1. InLaSr2Te4 (P2/m), V_In⁰, pure-element reservoirs, 32-atom supercell: r2SCAN+D3(BJ)-ATM (remark: doubtful: it includes the strain energy of another functional's geometry) formation energy 0.64 eV
2. Mg2Si2PAs3 (C2): HSE06 theoretical widest gap near the Fermi level 1.837 eV, theoretical gap between filled and empty levels 1.837 eV
3. Ga4SiO8 (001) (C2/m), slab thickness = 7.5 Å: HISS theoretical smallest direct gap 3.735 eV
4. Ru4YAs2P10 (P1): SevenNet-l3i5 (machine-learned potential) volume 16.0 Å³/atom
5. ZrSr6O8 (Fm-3m), P_O (6-fold site), 6.25% P doping: DD-RSH-CAM theoretical widest gap near the Fermi level 2.275 eV, net spin moment of the cell 1 μB, largest spin moment on one atom 0.342 μB
6. cation-ordered rock-salt lithium orthoniobate, Y_Nb, 1 of 4 replaced: LDA (remark: doubtful: it includes the strain energy of another functional's geometry) substitution energy 5.20 eV
7. Al4Ir5W (110) (P4/mmm), slab thickness = 4.1 Å: rev-vdW-DF2 (remark: doubtful: it includes the strain energy of another functional's geometry) surface energy 2.66 J/m2
8. ReMoSe4 (Cm), sheet, thickness 1 layer: r2SCAN+D3(BJ) (remark: doubtful: the average over energy may be far from the value at the Fermi level itself, and can even change the other way) density of states within about 0.2 eV of the Fermi level 0.458 states/eV per atom